Calculated properties

Q: What does HSE06 give for the (010) facet of Hf2MoPtSi2 (Pmn2_1, #31) (13.4 Å film)?
A: The density of electronic states g(E) within roughly 0.2 eV on either side of the Fermi level is 0.359 states/eV per atom.

Q: What does SG4 give for a niobium-on-zirconium substitution (Nb_{Zr}) in ZrTiZnGa (I-4m2, #119) (1 in 8) (remark: doubtful: it includes the strain energy of another functional's geometry)?
A: The substitutional energy is 0.38 eV.

Task: estimate the GAM result for HfTiNi2Si2 (R3m).
Answer: harmonic mean of the directional hole effective masses 0.820 m0

Q: What does HISS give for the (010) facet of V3C (Pnma, #62) (9.8 Å film)?
A: The work function is 3.97 eV.

Task: estimate the r2SCAN result for Au substituting for Rh (site 4 of 4) in RuRh7Pt4 (P-3m1) (14.3% Au).
Answer: a-axis length 2.730 angstrom, unit-cell parameter c 27.05 angstrom, mean dopant–neighbour distance over the 12 closest atoms 2.810 angstrom and atomic volume change ΔΩ/Ω0 2.151 %

Q: What does HSE06 give for a neutral aluminum antisite on the iron site (Al_{Fe}) (site 2 of 4) in Ti3Fe8Al (P3m1, #156) (36-atom cell) (remark: doubtful)?
A: The density of electronic states g(E) within roughly 0.4 eV on either side of the Fermi level is 0.356 states/eV per atom, the spin polarisation near the Fermi level is -12.11 %, the total magnetization of the cell is 45 μ_B and the highest spin moment of any atom is 2.797 μ_B.

Task: estimate the OFR2 result for Au3AgBi2In2 (Pmmm, #47).
Answer: density of electronic states g(E) within roughly 0.4 eV on either side of the Fermi level 0.404 states/eV per atom

Task: estimate the r2SCAN result for a neutral palladium vacancy (V_{Pd}) (11-fold site) in Pd5CuAs (P4/mmm, #123) (28-atom cell).
Answer: average outward displacement of the defect's nearest neighbors -0.048 angstrom and displacement d_max of the most displaced host atom 0.155 angstrom

Task: estimate the MS0 result for a (101) slab of WSi (about 11 Å thick, with Ge for the outermost Si).
Answer: density of electronic states g(E) within roughly 0.2 eV on either side of the Fermi level 0.357 states/eV per atom

Q: What does r2SCAN-L give for a neutral tellurium antisite on the copper site (Te_{Cu}) in CuCo2Te4 (I4_1/amd, #141) (28-atom cell)?
A: The density of electronic states g(E) within roughly 0.4 eV on either side of the Fermi level is 0.448 states/eV per atom.

Task: estimate the vdW-DF-C09 result for a (001) slab of VFe2Pt2 (about 8 Å thick ({110} on the underlying tetragonal axes), with Pd for the outermost Pt) (remark: doubtful).
Answer: theoretical band gap Eg 0.00 eV

Task: estimate the HSE06 result for Ti4Si3Ge (P2/m).
Answer: density of electronic states g(E) within roughly 0.4 eV on either side of the Fermi level 0.402 states/eV per atom, arithmetic mean of the Voigt and Reuss shear moduli 60.75 GPa, isotropic Young's modulus in the Voigt–Reuss–Hill (VRH) scheme 159.3 GPa and VRH Poisson's ratio 0.311

Task: estimate the LDA result for a neutral selenium antisite on the tellurium site (Se_{Te}) (next to 3 Cd and 1 Mg) in MgCd4Se2Te3 (Cm, #8) (30-atom cell, from the pure elements) (remark: doubtful: it includes the strain energy of another functional's geometry).
Answer: formation energy -0.39 eV

Task: estimate the HSE06 result for the (110) facet of TiV2Ir (F-43m, #216) (6.4 Å film).
Answer: theoretical band gap Eg 0.00 eV

Q: What does r2SCAN give for a neutral sulfur vacancy (V_{S}) in CrNi3S4 (P-43m, #215) (32-atom cell)?
A: The density of electronic states g(E) within roughly 0.4 eV on either side of the Fermi level is 0.592 states/eV per atom, the spin polarisation near the Fermi level is -26.43 %, the total magnetization of the cell is 6.628 μ_B and the highest spin moment of any atom is 2.213 μ_B.

Q: What does r2SCAN+SOC give for the (11-20) surface of PdSnSe2 (R-3m) (7.9 Å film)?
A: The density of electronic states g(E) within roughly 0.2 eV on either side of the Fermi level is 0.578 states/eV per atom.

Task: estimate the r2SCAN result for Bi substituting for V in MgVO3 (Cmcm) (1 in 8).
Answer: total magnetization of the cell 6 μ_B and highest spin moment of any atom 0.809 μ_B

Q: What does GW (G0W0 from PBEsol) give for the (010) surface of CaAuBiSe3 (P21/m) (6.0 Å film)?
A: The theoretical min. direct gap is 3.222 eV.

Q: What does PBEsol+D3 give for a 2D sheet of CdAt2 (R-3m, #166) (1 layer)?
A: The conduction-band effective mass is 0.38 m0.

Q: What does HSE06+D3(BJ) give for a tantalum-on-vanadium substitution (Ta_{V}) in 1T-VSe2 (P-3m1, #164) (1 in 9)?
A: The total magnetization of the cell is 10 μ_B and the highest spin moment of any atom is 1.696 μ_B.

Task: estimate the HSEsol result for the (001) facet of Hf2CrN3 (Immm, #71) (18.4 Å film).
Answer: theoretical band gap Eg 0.00 eV

Q: What does HSE06 give for a neutral C vacancy in a sheet of Ti2CF2 (45-atom cell, from the pure elements) (remark: doubtful: it includes the strain energy of another functional's geometry)?
A: The formation energy is 3.42 eV.

Task: estimate the HSE06 result for K2Na2PdPtAs4 (C2/m, #12).
Answer: Pd–neighbour distance averaged over the 4 closest atoms 2.500 angstrom and Pt–neighbour distance averaged over the 4 closest atoms 2.494 angstrom

Q: What does PBEsol give for BaRhCuSn2 (F222, #22) (remark: doubtful: it relaxed to a cell whose proportions differ from the given one's by over 8%)?
A: The atomic volume is 23.6 Å³ per atom.